Simulation summary

When SnGa2Sc2O8 [C2/m, no. 12] is calculated with vdW-DF2 (remark: doubtful: it includes the strain energy of another functional's geometry), the ΔEf is -2.5 eV/atom. We ran PET-OMAD-S (machine-learned potential) on BiPbIn [Cm, no. 8] and found that its ΔEf is 0.0 eV/atom. When SnZr2 [P63/mmc, no. 194] is calculated with RPA@r2SCAN (remark: doubtful: it includes the strain energy of another functional's geometry), the ΔEf is -0.6 eV/atom. When Rh5Hf [Cmmm, no. 65] is calculated with r²SCAN, the ΔEf is -0.5 eV/atom. We ran AM05 on CsK2Cl3 [P-3m1] and found that its ΔEf is -1.9 eV/atom. When Y4Na4Ba [I4/mmm, no. 139] is calculated with r²SCAN, the ΔEf is 0.4 eV/atom. We ran MACE-MPA-0 (machine-learned potential) on Bi2CoZr2Hf4 [Amm2, no. 38] and found that its ΔEf is -0.3 eV/atom. When Hg4CdMgSe2Te4 [C2, no. 5] is calculated with r²SCAN, the ΔEf is -0.4 eV/atom. When α-HgS is calculated with r²SCAN (remark: doubtful: it includes the strain energy of another functional's geometry), the ΔEf is -0.3 eV/atom. Experimentally, it has a formation enthalpy of -13.9 kcal/mol (red, 298 K). We ran r²SCAN on rhombohedral perovskite AlLaO3 and found that its ΔEf is -3.7 eV/atom. In the lab, it shows a formation enthalpy of -3.7185 eV/atom (298 K). When CdAg2SiSTe3 [Cm, no. 8] (Cm order with 50% unlike pairs) is calculated with r²SCAN, the ΔEf is -0.3 eV/atom. When AlAuZr [Imma, no. 74] is calculated with LDA (remark: doubtful: it includes the strain energy of another functional's geometry), the ΔEf is -0.6 eV/atom. We ran rev-vdW-DF2 on Bi2ZnS4 [P-3m1, no. 164] and found that its ΔEf is -0.4 eV/atom. We ran r2SCAN+D3(BJ) on ordered WReS3.5Te0.5 [Pm, no. 6] and found that its ΔEf is -0.6 eV/atom. When SrP [Fm-3m] is calculated with WC, the ΔEf is -0.8 eV/atom. We ran r²SCAN on ordered WGe0.5Si1.5 [Cm, no. 8] and found that its ΔEf is -0.2 eV/atom.